First-principles data

formula, space group, case, functional, result
cubic Ti6RhIn, "Pm-3, no. 200", -, r2SCAN, average volume per atom 17 Å³/atom
orthorhombic LaO(O3), "Pcca, no. 54", -, HSE06, "calculated smallest direct band-gap energy Eg,dir 2.93 eV"
tetragonal TaNiPd, "P4/nmm, no. 129", "neutral nickel monovacancy (V_Ni), Ni-rich limit", r2SCAN, E_form 2.0 eV
Ru4Ir6Sb11Te9, P1, -, r2SCAN, heat of formation -0.4 eV/atom